Computed values

| Formula | Theory | Remark | ΔH$_{rxn}$ at 298 K [kJ mol⁻¹] |
|---|---|---|---|
| gas-phase reaction WOBr2 → WBr2 + O | RPBE//PBE0-D3(BJ) | not checked against measurements; a ground state's spin is unsure | 746.6 |